DFT results

r2SCAN+rVV10 gives K2Au2Se3 in C2/c a nearest-neighbour Au–Se distance of 2.42 Å and a nearest-neighbour K–Se distance of 3.33 Å.

r2SCAN+U gives CoV2F9 in C2 a V/N of 14 Å³/atom.

r2SCAN+rVV10 shifted to the HSE06 gap gives C<sub>10</sub>H<sub>9</sub>NO<sub>5</sub>S in P-1 a static refractive index n(0) of 1.72, a high-frequency relative permittivity of 2.95, a 589 nm refractive index of 1.75, a Δn(λ → ∞) of 0.242, a birefringence Δn at 589 nm of 0.276 and an Abbe's number of 27.

DFT-r2SCAN gives Ni<sub>2</sub>Pd<sub>3</sub>Au in P4/mmm a d(log moment)/d(log volume) of 0.41 and a bulk modulus −V(∂P/∂V) of 180 GPa.

DFT-r2SCAN predicts that Zr<sub>5</sub>Zn<sub>2</sub>Sb in I4/mcm has an antimony site moment of -0.05 μ_B.

DFT-r2SCAN predicts that Ni<sub>3</sub>Pt<sub>2</sub> in R-3m has a platinum site moment of 0.23 μ_B.

DFT-r2SCAN predicts that Ag<sub>3</sub>ZnGa<sub>3</sub> in P6<sub>3</sub>/m has a 450 nm reflectance of 81 %, a 550 nm reflectance of 81 %, a 633 nm reflectance of 82 % and a 650 nm reflectance of 82 %.

DFT-r2SCAN predicts that La<sub>2</sub>Au<sub>3</sub>Sn<sub>6</sub> in Cmcm has a N(E<sub>F</sub>) with SOC of 0.39 per eV per atom.

DFT-r2SCAN predicts that LaTeO<sub>4</sub>Cl in C2/m has a band gap E<sub>g</sub> neglecting spin-orbit coupling (r2SCAN) of 2.78 eV.

r2SCAN+U predicts that ZnFeSi<sub>4</sub>O<sub>10</sub> in P4/ncc has an E_above_hull of 60 meV atom⁻¹ and a density of 3.38 g/cc.

r2SCAN+rVV10 shifted to the HSE06 gap predicts that CsCoZrSe<sub>3</sub> in P2<sub>1</sub>/m has a static refractive index n(0) of 2.83, a high-frequency relative permittivity of 7.99, a 589 nm refractive index of 3.15, a Δn(λ → ∞) of 0.658, a birefringence Δn at 589 nm of 0.906 and a direct absorption onset at α = 1 μm⁻¹ of 1.15 eV.

DFT-r2SCAN gives BaMgZnSn<sub>2</sub> in I-4m2 a 5p orbital population per Sn atom (occupied states) of 3.9 and a band center ε_5p − E<sub>F</sub> of occupied Sn states of -2.55 eV.